We ran DFT (PBEsol) on a neutral vacant Pd site (Va_Pd) in Pd1 Sb2 U1 (P4/nmm) (32-atom host supercell) and found that its average outward movement of the atoms coordinating the defect site is -0.041 Å and its maximum host-atom displacement is 0.122 Å.

When Al3 Ge1 Mn1 Si1 Y3 (P-6) is calculated with DFT (PBEsol), the heat of formation is -0.7 eV atom⁻¹.

When a neutral vacant Y site (Va_Y) in B1 yttrium monoselenide (selenium-rich, 32 atoms/cell) is calculated with PET-MAD-S 1.6 (machine-learned potential), the E_f is -3.3 eV.

We ran r²SCAN+SOC on In1 Pt1 Sr1(10-10) surface (P-62m) (t_film = 6.6 Å) (remark: doubtful: it includes the strain energy of another functional's geometry) and found that its γ_surf is 0.8 J/m2.

We ran MS-B86bl on Pb6 S8 Se3 Sn6 Te1 (Cm) (remark: doubtful: it includes the strain energy of another functional's geometry) and found that its mixing enthalpy with respect to P3m1 Pb3Sn3S4Se2 and P3m1 Pb3Sn3S4Te2 is 3.641 meV/atom.

When an Y-on-Ca substitution (Y_Ca) in Al4 Ca2 Ge1 Pd3 (P-4m2) (1-in-8 replacement) is calculated with DFT (r2SCAN), the average DOS within approximately ±0.4 eV of the Fermi level is 0.433 states/eV per atom.

When a neutral vacant Ga site (Va_Ga) in Ga1 Hf2 In4 (P4/mbm) (28-atom host supercell) is calculated with DFT (PBEsol), the optical reflectivity at a wavelength of 589 nm is 56.61 %, the index of refraction n for 589 nm light is 3.361, the extinction coefficient k at 589 nm is 3.460, the index of refraction n for 193 nm light is 0.803 and the extinction coefficient k at 193 nm is 2.487.

We ran hybrid DFT (HSE06) on Ge1 Y1 Zr1(100) surface (P4/nmm) (t_film = 8.3 Å) and found that its average DOS within approximately ±0.2 eV of the Fermi level is 0.757 states/eV per atom.

We ran MACE-MPA-0 (machine-learned potential) on Mg substituting for Sc in ScIn2N3 (P-3m1) (1 in 4) and found that its energy of substitution is 2.2 eV.

When a neutral Sn-on-Hf antisite (site 2 of 2) in Hf2ZrSnSe8 (P2/m) (24-atom cell) is calculated with optB88-vdW, the average DOS within approximately ±0.4 eV of the Fermi level is 0.311 states/eV per atom.

We ran r²SCAN+rVV10 on a Pd-on-Nb substitution (Pd_Nb) (3-fold site) in hexagonal perovskite Ba5Nb4O15 (1-in-4 replacement) and found that its net spin magnetic moment per cell is 1 μB and its highest spin moment of any atom is 0.259 μB.

We ran vdW-DF-C09 on δ-Pd2Al3 (P-3m1) and found that its average DOS within approximately ±0.4 eV of the Fermi level is 0.240 states/eV per atom.

When Ag2 Ge1 Hg1 Se2 Te2 (C2) is calculated with hybrid DFT (HSE06), the theoretical largest energy gap near the Fermi level is 0.445 eV and the theoretical E_LUMO − E_HOMO is 0.445 eV.

When Al1 Ca2 Ga3 Mg10 (C2) is calculated with DFT-LDA (remark: doubtful: it includes the strain energy of another functional's geometry), the mixing enthalpy with respect to Immm CaMg5Ga2 and Immm CaMg5Al2 is 2.360 meV/atom.

When a neutral C interstitial in trigonal BaSi2 (P-3m1) (27-atom cell, Si-rich) is calculated with DFT (r2SCAN), the E_f is 2.3 eV.

We ran DFT (PBEsol) on Ba2NH (P-3m1) and found that its arithmetic mean of the Voigt and Reuss shear moduli is 19.83 GPa, its E_Hill is 49.90 GPa, its single-crystal elastic constant C11 is 71.43 GPa, its single-crystal elastic constant C12 is 37.93 GPa, its single-crystal elastic constant C13 is 8.48 GPa and its single-crystal elastic constant C33 is 63.64 GPa.

When the (100) surface of Rb5Cl4I (C2/m) (6.8 Å film) is calculated with HSE12s, the theoretical band gap Eg is 4.2 eV.

When Au3 Si2 Sr1(100) surface (C2/m) (t_film = 14.6 Å) is calculated with DFT (PBEsol), the electron work function is 3.8 eV.

We ran r²SCAN+SOC on a neutral Cu interstitial in GaAlSb2 (R3m) (32-atom cell, from the pure elements) (remark: doubtful: it includes the strain energy of another functional's geometry) and found that its E_f is 1.7 eV.

We ran PET-OMat-S (machine-learned potential) on a Tl-on-Sn substitution (Tl_Sn) in rock-salt tin(II) selenide (Fm-3m) (1-in-16 replacement) and found that its energy of substitution is 0.0 eV.

We ran hybrid DFT (HSE06) on a Sb-on-Ge substitution (Sb_Ge) (site 9 of 11) in Ge11 Sn1 (P1) (1-in-33 replacement) and found that its average DOS within approximately ±0.4 eV of the Fermi level is 0.172 states/eV per atom.

When the (100) surface of W2TiVO8 (Imm2) (10.1 Å film) is calculated with DFT (PBEsol), the ⟨dNN⟩ is 1.887 Å, the extent of the slab's atomic coordinates along the surface normal is 9.295 Å and the min. internuclear distance is 1.789 Å.

We ran HISS+SOC on C2 Ga2 Mo1 Ta3(11-20) surface (P3m1) (t_film = 7.7 Å) and found that its average DOS within approximately ±0.2 eV of the Fermi level is 0.363 states/eV per atom.

When a Cd-on-Ge substitution (Cd_Ge) in germanium(IV) sulfide (P42/nmc) (1-in-8 replacement) is calculated with HSE06+D3(BJ), the theoretical largest energy gap near the Fermi level is 2.042 eV and the theoretical E_LUMO − E_HOMO is 0.000 eV. Experiment gives undoped GeS2 (amorphous) an optical gap of 3.2 eV (298 K, approximate).

When a neutral vacant O site (Va_O) (site 5 of 5) in vanadia (Cc) (28-atom host supercell) is calculated with DFT (PBEsol), the net spin magnetic moment per cell is 1.924 μB and the highest spin moment of any atom is 0.550 μB.

When a Pb-on-Ga substitution (Pb_Ga) in L21 FeCo2Ga (1-in-8 replacement) is calculated with DFT (PBEsol), the unit-cell edge length a is 5.688 Å, the ⟨d⟩ from the doped site to its 8 NNs is 2.553 Å and the change in average atomic volume is 2.736 %.

We ran DFT (r2SCAN) on Ag1 Ba2(010) surface (Pnma) (t_film = 7.1 Å) and found that its theoretical band gap Eg is 0.0 eV.

We ran SOGGA on Sc3Sb2Te (C2/c) (remark: doubtful: it includes the strain energy of another functional's geometry) and found that its heat of formation is -1.0 eV atom⁻¹.

We ran DFT (r2SCAN) on BaPdZnAl (R3m) and found that its cell volume per atom is 25 Å3/atom.

When a neutral vacant Al site (Va_Al) (site 2 of 2) in Al2 Sc1 Si1 (I-4m2) (36-atom simulation cell, with respect to the elemental phases) is calculated with PET-MAD-S 1.6 (machine-learned potential), the E_f is 1.5 eV.

When Fe1 Ge2 Mn4 N2 V1 (I422) is calculated with PET-OMat-S (machine-learned potential), the cell volume per atom is 11 Å3/atom.

When the (110) surface of MgPtCuIn (F-43m) (6.7 Å film) is calculated with hybrid DFT (HSE06), the electron work function is 4.3 eV.